Simulation summary

At the HSE06 level, KPPbS4 (space group Pnma, #62) shows a computed least direct gap of 3.29 eV, a computed band gap with spin-orbit coupling of 3.02 eV and a computed least direct gap with spin-orbit coupling of 3.08 eV. At the r2SCAN level, C4FeLa3 (space group C2/m, #12) shows a log moment slope with log volume of 2.71 and a hydrostatic bulk modulus of 85.7 GPa. At the r2SCAN level, Ga6Ho (space group P4/nbm, #125) shows a volume of 18.6 Å³ per atom. At the r2SCAN level, AgAu2Mg3 (space group P4/mmm, #123) shows a shear modulus of 34.0 GPa, a Young's modulus of 89.8 GPa, a Poisson ratio of 0.32, a density of 9.01 g/cm³, a hydrostatic bulk modulus of 84.0 GPa and a universal anisotropy index of 2.2. At the r2SCAN+U level, double perovskite Ca2FeO6Sb shows an electron mass (at 10° from the normal to the ab plane) of 1.6 m_e, an electron mass (along b) of 2.3 m_e and an electron mass (at 10° from a) of 2.5 m_e. According to r2SCAN, BiLaRh2 (space group Pnma, #62) has a permittivity at 633 nm (ε1) of -3.8 and a permittivity at 633 nm (ε2) of 15. According to r2SCAN, La3Ge (space group Pnma) has a states at the Fermi level of 0.58 per eV per atom. At the r2SCAN level, CrAmS3 (space group Pnma) shows a mean Bader charge (Cr) of 1.39 e, a mean Bader charge (Am) of 1.71 e and a mean Bader charge (S) of -1.03 e. At the r2SCAN level, O5TeW (space group Cc, #9) shows an electron mass (along c) of 1.0 m_e, an electron mass (along b) of 4.3 m_e and an electron mass (normal to the bc plane) of 12 m_e. According to r2SCAN, CaCu6As2 (space group P4/mmm) has a states at the Fermi level of 0.28 per eV per atom. According to r2SCAN, IrLaNSi (space group P4/nmm, #129) has a states at the Fermi level of 0.26 per eV per atom. At the r2SCAN level, O12Pb4TiZr3 (space group I4mm, #107) shows an electron density of states mass of 0.34 m_e, an effective density of conduction states at 300 K of 5e+18 per cm³, a distance to the next conduction band of 0.27 eV, a hole mass of 0.65 m_e, a hole density of states mass of 1.1 m_e and an effective density of valence states at 300 K of 2.9e+19 per cm³.